Ta3VCr7Al in P3m1, #156
functional: r²SCAN
nearest neighbours (Cr–Cr): 2.37 Å
nearest neighbours (V–Cr): 2.45 Å
nearest neighbours (Ta–Cr): 2.83 Å
nearest neighbours (Cr–Al): 2.84 Å

C10H14N2O4Se in P2_1, #4
functional: r²SCAN+rVV10
nearest neighbours (C–Se): 1.98 Å

NaBaAsF6 in P312
functional: r²SCAN
nearest neighbours (As–F): 2.06 Å
nearest neighbours (Na–F): 2.27 Å
nearest neighbours (Ba–F): 2.62 Å

Hf4VFe5 in P4/mmm, #123
functional: r²SCAN
nearest neighbours (V–Fe): 2.59 Å
nearest neighbours (Hf–Fe): 2.70 Å

Sc3MgZr2 in P4/mmm, #123
functional: r²SCAN
nearest neighbours (Sc–Zr): 3.16 Å
nearest neighbours (Sc–Mg): 3.24 Å
nearest neighbours (Sc–Sc): 3.25 Å

Ni7GaSb2 in I4/mmm, #139
functional: r²SCAN
nearest neighbours (Ni–Ga): 2.48 Å
nearest neighbours (Ni–Ni): 2.48 Å
nearest neighbours (Ni–Sb): 2.54 Å

BaCo2(PO4)2 in R-3, #148
functional: r²SCAN+U
nearest neighbours (P–O): 1.51 Å
nearest neighbours (Co–O): 2.08 Å
nearest neighbours (Ba–O): 2.88 Å

half-Heusler TiRhSb in F-43m, #216
functional: r²SCAN
nearest neighbours (Rh–Sb): 2.64 Å
nearest neighbours (Ti–Rh): 2.64 Å